DFT results

| compound | symmetry | system | theory | remark | result |
|---|---|---|---|---|---|
| diamond (carbon) | - | substitutional Ti, charge state q = 0 | HSE06 | from a small supercell, whose images affect the defect strongly | Ti self-force constant along the softest principal axis 20.3 eV/Å²; intermediate principal value of the onsite force-constant tensor Φii of the titanium atom 60.5 eV/Å²; on-site spring constant k_max of titanium in the direction of greatest stiffness 60.5 eV/Å² |
| bixbyite indium sesquioxide | - | Ti dopant on an In site, In position of site symmetry C2, defect charge +1 | PBEsol | - | Ti self-force constant along the softest principal axis 17.2 eV/Å²; intermediate principal value of the onsite force-constant tensor Φii of the titanium atom 18.3 eV/Å²; on-site spring constant k_max of titanium in the direction of greatest stiffness 18.5 eV/Å² |
| rutile SnO2 | P42/mnm | Ti on Sn's site, neutral | PBEsol | - | Ti self-force constant along the softest principal axis 13.0 eV/Å²; intermediate principal value of the onsite force-constant tensor Φii of the titanium atom 14.4 eV/Å²; on-site spring constant k_max of titanium in the direction of greatest stiffness 21.3 eV/Å² |
| 4H-carborundum | P63mc, no. 186 | Ti dopant on a Si site, 4H structure, k site of the Si sublattice, charge-neutral defect | HSE06 | from a small supercell, whose images affect the defect strongly | Ti self-force constant along the softest principal axis 21.4 eV/Å²; intermediate principal value of the onsite force-constant tensor Φii of the titanium atom 26.2 eV/Å²; on-site spring constant k_max of titanium in the direction of greatest stiffness 26.2 eV/Å² |
| magnesia | - | Ti dopant on a Mg site, charge state +2 | HSE06 | - | Ti self-force constant (same in all directions) 23.2 eV/Å² |